WNb2S3Se3 (P3m1) / HSE06+D3(BJ) / calculated E_g 0.00 eV
TiCo (Pm-3m), ε = -3.6% along [111], all other strain components zero / BEEF-vdW (remark: doubtful) / largest single-site spin moment (m_max) 0.898 μB / elastic strain energy 15.82 meV/atom